Simulation summary

We ran TASK on r²SCAN geometries on antimony-doped P6₃mc GaN with 1.39% substitution on the nitrogen sublattice (6.1×10²⁰ dopant atoms/cm³) (periodic array of neutral dopants, at the undoped r2SCAN lattice, no spin-orbit coupling) (remark: not checked against measurements) and found that its dopant scattering potential for electrons (rms matrix element times cell volume, between states 0.40 Å⁻¹ apart and 0.65 eV from the band edge) is 57 eV Å³.